Computed values

With transition-state theory on optB88-vdW//r2SCAN+rVV10, we obtain for (cyclopentadienyl)tris(dimethylamido)hafnium adsorbed on a full inhibitor layer of 1,2,4-triazole (bound by triazole → C2H3N3*; 2.7 per nm²), less one molecule per cell, on clean (110) surface of tungsten (1.48 nm² surface unit cell, gas-phase pressure of 10 Pa) (remark: not checked against measurements; with estimated vibrations) a log10 of the equilibrium fractional coverage by the intact molecule, ignoring reactions (250 °C) of -0.1.